We ran SevenNet-l3i5 (machine-learned potential) on tetragonal Mg5SSe4 (I4/mmm, no. 139) and found that its enthalpy of formation is -1.25 eV/atom.
We ran DFT (r2SCAN) on trigonal LiInRuH6 (P312, no. 149) and found that its enthalpy of formation is -0.14 eV/atom.
We ran WC on trigonal Ba3SrTaNbO9 (P3m1, no. 156) (remark: doubtful: it includes the strain energy of another functional's geometry) and found that its enthalpy of formation is -3.02 eV/atom.
When tetragonal Mg2CuInS4 (I-42m, no. 121) is calculated with DFT (r2SCAN), the enthalpy of formation is -1.15 eV/atom.
We ran optB86b-vdW on orthorhombic AuCu5Sn2 (Amm2, no. 38) (remark: doubtful: it includes the strain energy of another functional's geometry) and found that its enthalpy of formation is 0.00 eV/atom.
We ran DFT (PBEsol) on rhombohedral B2PN (R3m, no. 160) and found that its enthalpy of formation is -0.35 eV/atom.
We ran DFT-LDA on trigonal GaInAsBi (P3m1, no. 156) and found that its enthalpy of formation is -0.08 eV/atom.
When Cd4HgS4Te (I-4m2) is calculated with r2SCAN+D3(BJ)-ATM, the enthalpy of formation is -0.65 eV/atom.